Calculated properties

| Crystal | Case | Theory | Remark | Result |
|---|---|---|---|---|
| amorphous InGaZnO4 of low density (5.53 g/cm³) | In atom (bonded to 5 O at 2.07 to 2.21 Å), defect-free, quenched sample 3 | r²SCAN | such values missed their lab check, which had only other elements; a learned potential made the glass | ¹¹⁵In nuclear quadrupole coupling constant (C_Q) 311 MHz; quadrupolar asymmetry parameter η$_{Q}$ 0.66 |
| amorphous In-Ga-Zn oxide (In:Ga:Zn = 2:1:1) | In atom (bonded to 6 O at 2.08 to 2.41 Å), defect-free, quenched sample 2 | LAK on r2SCAN geometries | such values missed their lab check, which had only other elements; a learned potential made the glass | ¹¹⁵In nuclear quadrupole coupling constant (C_Q) -244 MHz |
| amorphous form of In$_{2}$O$_{3}$ | In atom (bonded to 6 O; 2.97 Å from the defect) at interstitial H (charge -1; as a hydroxyl; nearest metals In at 2.6 Å, In at 2.7 Å, In at 3.0 Å, In at 3.2 Å and In at 3.2 Å) | HSE06 on r2SCAN geometries | such values missed their lab check, which had only other elements; a learned potential made the glass; it may ionize in a larger cell; metals trap two of the electrons, and in HSE06 such forms are almost never as stable as charge +1; includes a lasting rearrangement of the glass; the sign means little, as η is near 1 | ¹¹⁵In nuclear quadrupole coupling constant (C_Q) 216 MHz |
| a-In–Ga–Zn–O with cation ratio In:Ga:Zn = 5:1:3 | In atom (bonded to 6 O; 2.51 Å from the defect) at interstitial H (charge +1; as a hydroxyl; nearest metals In at 2.3 Å, In at 2.5 Å, In at 2.6 Å, Ga at 2.6 Å and In at 3.2 Å) | HSE06 on r2SCAN geometries | such values missed their lab check, which had only other elements; a learned potential made the glass | ¹¹⁵In nuclear quadrupole coupling constant (C_Q) 191 MHz |